Computed values

- TiN(100) (clean surface), reaction LaCp3 → C15H14La* + H* (by C-H scission, on the surface's metal atoms; LaCp3 = tris(cyclopentadienyl)lanthanum) at a full inhibitor layer of aniline (bound by aniline → C6H6N* + ½ H2; 4.5 per nm²), 1.78 nm² surface unit cell, gas-phase pressure of 10 Pa: transition-state theory on optB88-vdW//r2SCAN+rVV10 (remark: not checked against measurements; its electronic state is in doubt; other bonds change too; with estimated vibrations) Arrhenius activation energy referenced to the adsorbed state at 250 °C 2.89 eV, log10 k_fwd (k_fwd in s⁻¹, adsorbed reactant) at 250 °C -15.2
- a-HfO₂ with an OH site density of 6.7 sites/nm², HfCl4 adsorbed on a full inhibitor layer of hexafluoroacetylacetone (enol) (bound by Hhfac + OH* → C5HO2F6* + H2O; 2.5 per nm²), less one molecule per cell,, 1.19 nm² surface unit cell, gas-phase pressure of 10 Pa: transition-state theory on HSE06-D3(BJ)//r2SCAN+rVV10 (remark: not checked against measurements; one patch of a glass that a learned potential made; the reference layer relaxed to a lower form; with estimated vibrations) log10 θ_eq of the intact molecule at 250 °C, neglecting reactions 0.0
- bare W(110) slab, reaction C4H11O3Si* + H2 → Si(nBu)(OH)3 + H* at a full inhibitor layer of butyltrihydroxysilane (bound by Si(nBu)(OH)3 → SiC4H11O3* + ½ H2; 5.4 per nm²), surface cell area 1.48 nm²: r2SCAN+rVV10 (remark: this method missed its lab check on layers' densities and losses; a higher saddle may lie on the way) apparent barrier (transition state vs. separated reactants) 1.41 eV, largest on-path barrier, referenced to a local minimum along the path 1.68 eV
- a-SiO₂ with an OH site density of 4.1 sites/nm², reaction O-H* + ZrCp(NMe2)3 → O-Zr(C5H5)(NMe2)2* + HNMe2 (ZrCp(NMe2)3 = (cyclopentadienyl)tris(dimethylamido)zirconium) at a full inhibitor layer of (dimethylamino)trimethylsilane (bound by SiMe3(NMe2) + H* → SiC3H9* + C2H7N; 2.8 per nm²), less one molecule per cell,, 1.45 nm² surface unit cell, gas-phase pressure of 10 Pa: transition-state theory on rev-vdW-DF2//r2SCAN+rVV10 (remark: not checked against measurements; an unconfirmed saddle; one patch of a glass that a learned potential made; the slab has a lower form; with estimated vibrations) Arrhenius activation energy referenced to the adsorbed state at 250 °C 0.17 eV, log10 k_fwd (k_fwd in s⁻¹, adsorbed reactant) at 250 °C 10.1, log10(k_rev/s⁻¹) at 250 °C 11.7, log10 of the reaction probability per surface collision at 250 °C -3.3